Simulation summary

Compound; Symmetry; Functional; Mean distance from In to its 5 nearest neighbours [Å]
YInAl2O6; Imm2; GGA-PBE; 2.218